First-principles data

HSE06 + Boltzmann transport with a constant mean free path gives rock-salt ScAs [Fm-3m] (r2SCAN structure) (remark: the same calculation in r2SCAN missed its lab check; the mean Hall coefficient's sign depends on the scattering that is assumed) a low-field Hall coefficient R$_{0}$ at T = 295 K of -7.71 ×10⁻¹⁰ m³/C.
HSE06 + Boltzmann transport with a constant mean free path gives Ba-I (r2SCAN structure) (remark: the same calculation in r2SCAN missed its lab check; the structure isn't fully relaxed) a low-field Hall coefficient R$_{0}$ at T = 295 K of 7.76 ×10⁻¹⁰ m³/C.
HSE06 + Boltzmann transport with a constant relaxation time gives Rh3Se8 [R-3] (r2SCAN structure) (remark: the same calculation in r2SCAN missed its lab check on Hall coefficients for a constant mean free path; so anisotropic that a polycrystal's value can lie far from the mean) an initial slope dρ_H/dB of the ordinary Hall resistivity for B ∥ a at 295 K (negative if electron-like) of -0.129 ×10⁻¹⁰ m³/C, a low-field ordinary R$_{H}$ (295 K, H ∥ c) of -12.2 ×10⁻¹⁰ m³/C and an orientationally averaged weak-field ordinary Hall coefficient at 295 K of -4.16 ×10⁻¹⁰ m³/C.
HSE06 + Boltzmann transport with a constant relaxation time predicts that YPt2Si2 [I4/mmm] (r2SCAN structure) (remark: the same calculation in r2SCAN missed its lab check on Hall coefficients for a constant mean free path) has an initial slope dρ_H/dB of the ordinary Hall resistivity for B ∥ a at 295 K (negative if electron-like) of 1.77 ×10⁻¹⁰ m³/C, a low-field ordinary R$_{H}$ (295 K, H ∥ c) of -1.62 ×10⁻¹⁰ m³/C and an orientationally averaged weak-field ordinary Hall coefficient at 295 K of 0.637 ×10⁻¹⁰ m³/C.
r2SCAN + Boltzmann transport with a constant mean free path gives Ni3ZnB2 [C2/m] (r2SCAN structure, axes b < c < a) (remark: this method missed its lab check; the bands' parts of the mean Hall coefficient nearly cancel, so unequal scattering could change even its sign) an orientationally averaged weak-field ordinary Hall coefficient at 295 K of 0.215 ×10⁻¹⁰ m³/C.
LAK + Boltzmann transport with a constant mean free path predicts that CaAuIn$_{2}$ [Cmcm] (r2SCAN structure, axes a < c < b) (remark: the same calculation in r2SCAN missed its lab check) has an initial slope dρ_H/dB of the ordinary Hall resistivity for B ∥ a at 295 K (negative if electron-like) of 0.159 ×10⁻¹⁰ m³/C, an ordinary Hall coefficient R$_{0}$ at 295 K in a weak field parallel to b (negative for electron-like carriers) of 2.52 ×10⁻¹⁰ m³/C, a low-field ordinary R$_{H}$ (295 K, H ∥ c) of 2.03 ×10⁻¹⁰ m³/C and an orientationally averaged weak-field ordinary Hall coefficient at 295 K of 1.57 ×10⁻¹⁰ m³/C.
PBEsol + Boltzmann transport with a constant relaxation time predicts that Sc$_{3}$PbB [Pm-3m] (r2SCAN structure) (remark: the same calculation in r2SCAN missed its lab check on Hall coefficients for a constant mean free path; the mean Hall coefficient's sign depends on the scattering that is assumed) has a low-field Hall coefficient R$_{0}$ at T = 295 K of -24.3 ×10⁻¹⁰ m³/C.
RPBE + Boltzmann transport with electron-phonon scattering predicts that L12 Pt$_{3}$Zn (remark: the same calculation in r2SCAN missed its lab check on Hall coefficients for a constant mean free path) has a low-field Hall coefficient R$_{0}$ at T = 295 K of 0.868 ×10⁻¹⁰ m³/C and a phonon-limited μ$_{H}$(295 K) of 5.1 cm²/(V s).
LAK + Boltzmann transport with a constant mean free path gives cubic Laves phase TaCr$_{2}$ (r2SCAN structure) (remark: the same calculation in r2SCAN missed its lab check) a low-field Hall coefficient R$_{0}$ at T = 295 K of 0.777 ×10⁻¹⁰ m³/C.
HSE06 + Boltzmann transport with a constant mean free path gives YIrSn [Pnma] (r2SCAN structure, axes b < a < c) (remark: the same calculation in r2SCAN missed its lab check; a component's sign depends on the scattering that is assumed; so anisotropic that a polycrystal's value can lie far from the mean) an initial slope dρ_H/dB of the ordinary Hall resistivity for B ∥ a at 295 K (negative if electron-like) of 3.43 ×10⁻¹⁰ m³/C, an ordinary Hall coefficient R$_{0}$ at 295 K in a weak field parallel to b (negative for electron-like carriers) of -0.589 ×10⁻¹⁰ m³/C, a low-field ordinary R$_{H}$ (295 K, H ∥ c) of 0.765 ×10⁻¹⁰ m³/C and an orientationally averaged weak-field ordinary Hall coefficient at 295 K of 1.20 ×10⁻¹⁰ m³/C.
r2SCAN + Boltzmann transport with a constant relaxation time gives Ta$_{2}$N [P-31m] (r2SCAN structure) (remark: this method missed its lab check on Hall coefficients for a constant mean free path; so anisotropic that a polycrystal's value can lie far from the mean) an initial slope dρ_H/dB of the ordinary Hall resistivity for B ∥ a at 295 K (negative if electron-like) of -1.98 ×10⁻¹⁰ m³/C, a low-field ordinary R$_{H}$ (295 K, H ∥ c) of 1.36 ×10⁻¹⁰ m³/C and an orientationally averaged weak-field ordinary Hall coefficient at 295 K of -0.862 ×10⁻¹⁰ m³/C.
r2SCAN + spin-orbit coupling + Boltzmann transport with a constant mean free path predicts that rock-salt SnSb (r2SCAN structure) (remark: the same calculation in r2SCAN missed its lab check; without dispersion, so weakly bound layers or chains may lie too far apart) has a low-field Hall coefficient R$_{0}$ at T = 295 K of -1.42 ×10⁻¹⁰ m³/C.